First-principles data

At the GGA-PBEsol level, rutile-structured TiO2 with Ti-site Ge substitution (3 in 8 f.u.) (one quasi-random realization, no residual stress) (remark: not checked against measurements) shows a formation energy ΔE_f with respect to 0.625 TiO2 + 0.375 GeO2, both in the rutile structure of 55.7 meV per formula unit.